compound & symmetry & case & functional & total spin moment per cell [Bohr magnetons] & largest local spin magnetic moment μ_spin [Bohr magnetons] \\
\hline
ScAg3As2O8 & No. 12 & N_O defect (site 1 of 3), 1 out of 16 & MN15 & 1 & 0.581 \\